MgZn2S2Se (space group Imm2, #44)
functional: DFT-LDA
calculated band gap: 1.82 eV

Cs2TaBr2I4 (space group C2/m, #12)
functional: DFT (PBEsol)
calculated band gap: 0.00 eV